First-principles data

| formula | system | functional | remark | average absolute value of C_Q(²H) across the 6 O–H sites whose O has 2 In and 1 Zn bonded neighbors [MHz] | average absolute value of C_Q(²H) across the 3 O–H sites whose O has 1 In and 1 Ga bonded neighbors [MHz] | size of the quadrupole coupling C_Q of ²H (mean over the 3 sites where its O is bonded to 1 In, 1 Ga and 1 Zn) [MHz] | average absolute value of C_Q(²H) across the 3 O–H sites whose O has 1 In and 2 Zn bonded neighbors [MHz] |
|---|---|---|---|---|---|---|---|
| reduced-density amorphous InGaZnO₄ (ρ = 5.24 g cm⁻³) | hydroxyl's H at interstitial H (charge +1) | r2SCAN | such values missed their lab check, which had only other elements; a learned potential made the glass; some sites aren't minima in HSE06; some sites include a lasting rearrangement of the glass | 0.263 | 0.264 | 0.271 | 0.288 |